Computed values

| compound | space group | case | method | interatomic distance for the most elongated W–W neighbor pair under 15% tensile strain [angstrom] | interatomic distance for the most elongated W–W neighbor pair under 18% tensile strain [angstrom] | interatomic distance for the most elongated W–W neighbor pair under 21% tensile strain [angstrom] |
|---|---|---|---|---|---|---|
| cubic W | Im-3m, no. 229 | strained along the (110) plane normal, no lateral cell relaxation | DFT (r2SCAN) | 3.023 | 3.081 | 3.138 |